Calculated properties

## K₃NBr₆ in C2/m, No. 12, start: HSE06
G0W0@HSE06 results
least direct gap by G0W0 from HSE06: 4.60 eV
excess of the least direct gap over the band gap by G0W0 from HSE06: 0.00 eV

## LiYZr₂O₆ in Pmc2₁, No. 26
the RPA on formation and cohesion (on PBEsol's orbitals) results
remark: from hcp Zr
formation energy by the RPA: -3.49 eV per atom

## CdI2-type GeI₂
r2SCAN+rVV10 results
formation energy: -0.31 eV/atom
measured: formation enthalpy = -92 kJ/mol, or -0.318 eV/atom (298 K)

## Cs₄Ag₄Te₃Cl₂ in P3m1, No. 156
DFT-r2SCAN results
density: 5.10 g/cm³
energy above competing phases: 29 meV/atom
cohesive energy: 2.89 eV/atom

## Tl2YBiSe4 in C2/c
r2SCAN+rVV10 results
net magnetic moment: 0.00 μB/atom

## HBr3 in P-1
r2SCAN+rVV10 results
net magnetic moment: 0.00 μB/atom

## Gd₃InN in Pm3̄m, No. 221
DFT-r2SCAN results
net magnetic moment: 4.38 μB/atom

## elpasolite K₂NaAlH₆
DFT-PBE results
formation energy: -0.24 eV/atom

## NiVF₆ in R3̄, No. 148
r2SCAN+rVV10 results
formation energy: -2.84 eV/atom

## Li₂FeAgAs₂ in P4̄m2, No. 115
DFT-r2SCAN results
density: 5.20 g/cm³
energy above competing phases: 72 meV/atom
cohesive energy: 3.10 eV/atom

## Li10Tl2S7 in Pmm2
r2SCAN+rVV10 results
volume: 17.8 Å³/atom

## double perovskite Ba₂CoWO₆
r2SCAN+U results
bulk modulus: 141 GPa

## KLuP₂S₆ in P312, No. 149
DFT-r2SCAN results
volume: 27.4 Å³/atom

## IrTeI in P3̄m1, No. 164
r2SCAN+rVV10 results
density: 9.05 g/cm³
cohesive energy: 4.06 eV/atom

## ScFe₆Co₆ in C2/m, No. 12
DFT-PBE results
density: 7.77 g/cm³
energy above competing phases: 72 meV/atom
cohesive energy: 4.96 eV/atom
states at Fermi level: 0.64 per eV per atom

## SrPt2Ge2 in I4/mmm
DFT-r2SCAN results
formation energy: -0.79 eV/atom